First-principles data

r2SCAN+rVV10 gives the reaction N-AlMe(OiPr)* + NH2 → N-Al(NH2)(OiPr)* + Me (ligand's substitution by a radical; following N-H* + AlMe2(OiPr) → N-AlMe(OiPr)* + CH4; the grafted Al is bonded to one N and one NH2 of the surface) on AlN(10-10), with one NH2 on each top Al and one H on each top N (0.93 nm² cell) a Bader charge of the reacting Al atom at the transition state of 2.51 e, a Bader charge of the reacting C atom at the transition state of -0.22 e and a Bader charge of the reacting N atom at the transition state of -1.32 e.